Simulation summary

r2SCAN meta-GGA run on molybdenum (Mo) (space group No. 229), free-standing (100) nanofilm (thickness 1.73 nm), number of atomic layers N = 11 (remark: not checked against measurements) finished: excess energy over the bulk crystal (0 K) = 0.395 eV/atom, excess energy per nominal surface area (0 K) = 3.50 J/m²
HSE06 hybrid DFT run on beta-silicon nitride (space group No. 176), As-for-N substitution, charge -3, spin 1/2, on the N site with 3 Si at a mean 1.74 Å, about C1 symmetry, nucleus: Si with 4 N at 1.75 to 1.79 Å, 2.63 Å from the atom with the most spin (remark: this charge is never the stable one) finished: net spin on the atom (in its Voronoi cell) = 0.031 electrons, net s spin on the atom (in its PAW sphere) = 0.002 electrons, net p spin on the atom (in its PAW sphere) = 0.006 electrons, net d spin on the atom (in its PAW sphere) = 0.004 electrons
CCSD(T)//ωB97X-D3(BJ) run on gas-phase electron-impact reaction e + Ge(O)H2 → GeH2⁺ + O + 2e with the cation as loosely bound fragments (remark: not checked against measurements) finished: thermochemical threshold energy at 0 K = 13.52 eV
HISS run on oxygen vacancy with incorporated sulfur near the interface between amorphous Al2O3 and the amorphous InGaZnO4 beneath it, at a depth of 6.4 Å in amorphous InGaZnO4 from interface 1 (remark: one site in one model; the defect moves or rebonds away from this site; a lower structure may be missing; its depth differs with its charge; not checked against measurements) finished: binding energy (positive if bound) relative to a free S atom (charge +2 before and after) = 1.63 eV, binding energy (positive if bound) relative to a free S atom (Fermi level at the VBM of amorphous InGaZnO4) = 2.67 eV, binding energy (positive if bound) relative to a free S atom (Fermi level at mid-gap of amorphous InGaZnO4) = 1.63 eV
r2SCAN meta-GGA run on amorphous In-Zn oxide (In:Zn = 1:2), O atom (bonded to 4 In; 3.02 Å from the defect) at an O vacancy holding one H (charge -1; as H on metal; the missing O was bonded to 1 In and 3 Zn; nearest metals In at 1.9 Å, Zn at 1.9 Å, Zn at 2.3 Å, Zn at 2.4 Å and Zn at 3.6 Å) (remark: such values missed their lab check; a learned potential made the glass; it may ionize in a larger cell; metals trap two of the electrons, and in HSE06 such forms are almost never as stable as charge +1) finished: quadrupole coupling C_Q of ¹⁷O = 1.84 MHz, field-gradient asymmetry η = 0.59
transition-state theory on r2SCAN+rVV10 run on bare W(110) surface, tetraisopropoxohafnium adsorbed, A = 1.48 nm² per cell finished: Arrhenius activation energy of molecular desorption (250 °C) = 4.01 eV, log10 of the prefactor of molecular desorption in s⁻¹ (250 °C) = 23.0, log10 of the rate constant of molecular desorption in s⁻¹ (150 °C) = -24.8, log10 of the rate constant of molecular desorption in s⁻¹ (250 °C) = -15.6, log10 of the rate constant of molecular desorption in s⁻¹ (350 °C) = -9.5, log10 of the rate constant of molecular desorption in s⁻¹ (450 °C) = -5.0
DD-PBE0 on HSE06 geometries run on β-Ga2O3 (space group C2/m), Cu on Ga's site, charge -1, spin 1/2, on the Ga site with 6 O at a mean 2.00 Å, about C1 symmetry, nucleus: O with 3 Ga at 1.83 to 2.01 Å and 1 Cu at 2.25 Å, 2.25 Å from the atom with the most spin finished: isotropic ¹⁷O hyperfine coupling a = -5.14 MHz, axial ¹⁷O hyperfine coupling b (A∥ = a + 2b) = -2.71 MHz, quadrupole coupling eQVzz/h of ¹⁷O = 3.67 MHz, net spin on the atom (in its Voronoi cell) = 0.010 electrons
HISS run on zinc-blende SiGe (space group F-43m), Pt on Si's site, an ordered alloy, net spin 2 μB at charge 0 and 1 μB at charge -1 (remark: the same atoms are lower as another defect; the spin is unsure; a lower electronic state was found; such values missed their lab check) finished: relaxation energy (charge 0, from the geometry of charge -1) = 0.20 eV, Huang Rhys factor (charge 0, from the geometry of charge -1) = 15, effective phonon energy (charge 0, along the 0/-1 configuration coordinate) = 13 meV, relaxation energy (charge -1, from the geometry of charge 0) = 0.17 eV, Huang Rhys factor (charge -1, from the geometry of charge 0) = 15, effective phonon energy (charge -1, along the 0/-1 configuration coordinate) = 12 meV
rev-vdW-DF2//r2SCAN+rVV10 run on B2H6 adsorbed on the α-cristobalite SiO2 (101) surface (4.9 single silanols nm⁻²), molecular adsorption, coverage 0.61 nm⁻² (remark: the same calculation in r2SCAN+rVV10 missed its lab check) finished: adsorption energy (negative if bound) = -0.26 eV
PBEsol + Boltzmann transport with a constant relaxation time run on BaCuP (space group No. 194), r2SCAN-optimized geometry (remark: the same calculation in r2SCAN missed its lab check on Hall coefficients for a constant mean free path; the mean Hall coefficient's sign depends on the scattering that is assumed; so anisotropic that a polycrystal's value can lie far from the mean) finished: ordinary weak-field Hall coefficient at 295 K (negative if electron-like) (field along a) = -24.7 ×10⁻¹⁰ m³/C, ordinary weak-field Hall coefficient at 295 K (negative if electron-like) (field along c) = 42.9 ×10⁻¹⁰ m³/C, ordinary weak-field Hall coefficient at 295 K (negative if electron-like) (averaged over directions) = -2.15 ×10⁻¹⁰ m³/C
r2SCAN meta-GGA run on tetragonal (P42/nmc) ZrO2 with Ga on 6.25% of the cation sites and compensating vacancies on 1.56% of the O sites, clamped to the polar phase's (111) plane at -3% biaxial strain, in its own lowest orientation, one quasi-random Zr30Ga2O63 cell (remark: not checked against measurements; the tetragonal cell is distorted, and is tetragonal only on average) finished: shortest edge of the pseudocubic cell = 5.088 Å, middle edge of the pseudocubic cell = 5.098 Å, longest edge of the pseudocubic cell = 5.297 Å
r2SCAN+rVV10 run on otherwise H-covered 4H-SiC(0001) with bilayer steps, reaction Cl* + H* → HCl(g) (recombinative desorption) at two neighbouring atoms of a step's edge (C-Cl and C-H), 2.62 nm² cell (remark: not checked against measurements) finished: reaction energy (to the separated products) = 2.96 eV
r2SCAN meta-GGA run on a-InGaZnO4 at a low density of 5.53 g/cm³, In atom (bonded to 6 O; 3.49 Å from the defect) at interstitial H (charge -1; as H on metal; nearest metals Zn at 1.6 Å, Ga at 2.0 Å, Zn at 3.0 Å, Zn at 3.1 Å and In at 3.2 Å) (remark: not checked against measurements; a learned potential made the glass; usually not the lowest form at this charge; without the cell's charged background, about 0.2 eV higher per unit of positive charge; with the core hole its sign may differ) finished: initial-state In 1s binding-energy shift (relative to its element's mean in the defect-free film) = -0.12 eV, initial-state In 1s binding-energy shift (relative to the same atom without the defect) = -0.02 eV
r2SCAN+rVV10 with HSE06 band edges + a hydrogenic model with r2SCAN's band mass run on alpha-antimony(III) telluride, Na interstitial (remark: an unsure finite-size correction; a lower state may be missing; spin-orbit coupling matters here, and is left out; this method missed its lab check) finished: transition level above valence band (+1/0) = 0.43 eV, transition level below conduction band (+1/0) = 0.00 eV
r2SCAN meta-GGA run on tetragonal (P42/nmc) ZrO2 with Al on 6.25% of the cation sites and Ta on 6.25% of the cation sites, stress-free, one quasi-random Zr28Al2Ta2O64 cell (remark: the same calculation in r2SCAN+rVV10 missed its lab check; the tetragonal cell is distorted, and is tetragonal only on average; the cell is held, and may deform if free; functionals disagree widely) finished: mean static permittivity (at fixed strain) = 87.7, lowest principal static permittivity (at fixed strain) = 18.1, middle principal static permittivity (at fixed strain) = 46.0, highest principal static permittivity (at fixed strain) = 199.0
RPBE//rev-vdW-DF2 run on dissociation step *CH2C(O)O → *CH2 + *CO2 on the (0001) facet of Ru finished: activation barrier from the adsorbed reactant = 1.03 eV